HSE06 on r2SCAN geometries run on amorphous InGaZnO4 of low density (5.24 g/cm³), O atom (neighbours Ga at 1.87 Å (which has 4 O), In at 2.06 Å (4 O), Zn at 2.14 Å (4 O); 2.46 Å from the defect) at an O vacancy (charge +2; the missing O was bonded to 2 Ga and 1 Zn; nearest metals Zn at 1.7 Å, Ga at 2.6 Å, Ga at 2.8 Å, Ga at 3.6 Å and Ga at 3.7 Å) (remark: such values missed their lab check; a learned potential made the glass; includes a lasting rearrangement of the glass) finished: quadrupole coupling C_Q of ¹⁷O = 7.33 MHz, field-gradient asymmetry η = 0.31
transition-state theory on ωB97M-V//r2SCAN+rVV10 with a CCSD(T) cluster correction run on α-cristobalite SiO2(101) with 4.9 single silanols per nm², etch step (*O)2(*S)SiF + HF(g) + H2O(g) → (*O)(*S)SiF2 + *OH + H2O(g) (HF breaking the Si-O back bond, with H2O as the proton's relay; S in place of one of the site's O neighbours), 1.63 nm² cell (remark: r2SCAN+rVV10 missed its lab check on barriers; the products lie above the transition state) finished: log10 of the rate constant of crossing the barrier in s⁻¹ (from the adsorbed state, 25 °C) = -10.2, log10 of the rate constant of crossing the barrier in s⁻¹ (from the adsorbed state, 250 °C) = -0.9, log10 of the rate constant of crossing the barrier in s⁻¹ (from the adsorbed state, 600 °C) = 4.0
rev-vdW-DF2 run on AlCl2* → AlCl* + Cl* on Ru(0001) finished: Al-Cl distance in the transition state (breaking bond) = 2.49 Å, magnitude of the transition state's imaginary frequency (rigid slab) = 67 cm-1, net Bader charge on the adsorbate in the transition state = 0.47 e, zero-point correction to the forward barrier = -0.01 eV